r²SCAN shifted to the HSE06 gap gives TlWAsO$_{6}$ (space group Ima2) a refractive index at long wavelengths of 2.18, an electronic permittivity of 4.74, a refractive index at 589 nm of 2.26, a birefringence at long wavelengths of 0.031, a birefringence at 589 nm of 0.047 and a Abbe number of 21.